First-principles data

CaScCu2Ga2 in P-3m1 was studied in PBEsol, where its V/N equals 18.0 Å^3/atom.
Within r2SCAN, La4Al3GaO12 in P-1 is found to have a V/N of 11.1 Å^3/atom.
Sn2Mo2S5Se3 in Cm was studied in r2SCAN+D3(BJ), where its V/N equals 22.0 Å^3/atom.
Within PET-OMAD-S (machine-learned potential), Ca5Au4Ge in P4/mmm is found to have a V/N of 22.8 Å^3/atom.
MgZnIn2Si2N6 in P1 was studied in LDA, where its V/N equals 11.7 Å^3/atom.
Mn3Co5 in Pmm2 was studied in MACE-MPA-0 (machine-learned potential), where its V/N equals 10.6 Å^3/atom.
Within PET-OMat-S (machine-learned potential), Mo4BSi in P4/mcc is found to have a V/N of 13.4 Å^3/atom.
Within AM05, MgTl2SiTe3Se in Cm is found to have a V/N of 30.5 Å^3/atom.
Within GFN1-xTB (tight binding), Al3Ga5As7Sb in Pm is found to have a V/N of 23.7 Å^3/atom.
Within SevenNet-l3i5 (machine-learned potential), BaCaCu2Si2 in P-3m1 is found to have a V/N of 22.6 Å^3/atom.
pyrochlore Pb2Ta2O7 in Fd-3m was studied in MACE-MPA-0+D3(BJ) (machine-learned potential), where its V/N equals 14.1 Å^3/atom.
LuCuSrSe3 in Cmcm was studied in HISS, where its V/N equals 23.9 Å^3/atom.